DFT results

Zn2SiO4 in the amorphous state, reaction Zn-O + HCl → Zn-Cl + H-O of one molecule with one Zn-O bond, at one 2 Å bond picked as typical, with the attacked Zn bonded to 5 O, and the leaving O to 4 Zn at angles of 87°, 119° and 126° to the bond, before the molecule comes; r2SCAN+rVV10 (remark: a learned potential made the glass); net atomic charge on the attacked Zn (Bader): 1.34 e; Bader charge q(O) of the leaving atom: -1.26 e
amorphous indium gallium zinc oxide with an atomic ratio of In:Ga:Zn = 1:4:1, O vacancy holding one H (charge 0; as H on metal; the missing O was bonded to 1 In and 2 Ga; nearest metals Ga at 1.7 Å, Ga at 2.1 Å, In at 3.0 Å, Ga at 3.2 Å and Ga at 3.3 Å); HSE06 on r2SCAN geometries (remark: not checked against measurements; a learned potential made the glass; it may ionize in a larger cell; this form is never the stable one in HSE06); square root of the second central moment of the full EPR spectrum due to In, Ga and H hyperfine interactions: 787.3 mT; rms width of the whole ESR spectrum from In, Ga and H hyperfine coupling with the dominant nucleus omitted: 16.1 mT; participation ratio P of the spin distribution (~170-atom cell, whole cell = 1): 0.022
bare TiSi2 (001) substrate (C54 phase), C atom (bonded to 3 H and C; one of 6 alike) of intact adsorbed SiH2(NHtBu)2, coverage 0.64 per nm²; PBEsol ΔSCF on r2SCAN+rVV10 geometries (remark: its lab check passed, but had no case like this; the thin slab distorts; the surface is metastable, as it has a lower form; at best metastable, as a reacted form is lower; the hole is probably overscreened in this small cell); C 1s core-level binding energy relative to E_F (calibrated against one experimental peak): 285.37 eV
Si-Si oxidation in Si(OH)3-Si(GeH3)3 (SiGe model cluster) by H2O2(aq), 3 further explicit waters, etchant at 1 mol/L, multistep oxidation; ωB97M-V/SMD//B3LYP-D4 (remark: this method missed its lab check); gas-phase electronic contribution to the activation free energy at 25 °C: -16.4 kJ/mol; implicit solvation term in ΔG‡ (25 °C): 47.4 kJ/mol; ΔZPE‡ at 25 °C: 5.7 kJ/mol; thermal enthalpy part of the Gibbs energy barrier at 25 °C: -5.2 kJ/mol; activation entropy term −TΔS‡ at 25 °C: 66.8 kJ/mol
monoclinic HfO2 (P21/c), C on O's site next to Sr on Hf's site, charge -1, spin 1/2, on the O site with 3 Hf at a mean 2.08 Å, about C1 symmetry, nucleus: Hf with 7 O at 2.04 to 2.23 Å, 3.11 Å from the atom with the most spin; DD-PBE0 on HSE06 geometries (remark: the isotropic part lacks core polarization); Hf-177 isotropic HFCC: 24.0 MHz; ¹⁷⁷Hf dipolar HFC A_dip (A∥ = A_iso + 2A_dip): 1.70 MHz
a single Zr adatom on W(100); transition-state theory on RPBE with r2SCAN+rVV10's prefactor (remark: the same calculation in r2SCAN+rVV10 missed its lab check on barriers); Γ_hop per path in the easiest direction at 25 °C: 3.3e-08 s⁻¹; Γ_hop per path in the easiest direction at 100 °C: 0.00035 s⁻¹; Γ_hop per path in the easiest direction at 250 °C: 13 s⁻¹; Γ_hop per path in the easiest direction at 400 °C: 4600 s⁻¹
In2O3 (Ia-3) with Ge on 1.56% of the In sites (4.8×10²⁰ cm⁻³), periodic array of neutral dopants, site beside 6 O, at the undoped r2SCAN lattice, site symmetry -3; r²SCAN (remark: the same calculation in HSE06 missed its lab check; another form is close in energy, and other methods may prefer it); [m_opt(SOC) − m_opt(no SOC)]/m_opt(no SOC) for the rigid-band pristine host with the same number of electrons: 0.0 %
antipolar o-HfO2 (Pbca) with 6.25% Lu cation substitution compensated by 1.56% vacancies on the O sublattice, clamped to the polar phase's (111) plane at +2% biaxial strain, in its own lowest orientation, one quasi-random Hf30Lu2O63 cell; HSE06 on r2SCAN+rVV10 geometries (remark: not checked against measurements); calculated energy gap (counting any defect levels): 5.29 eV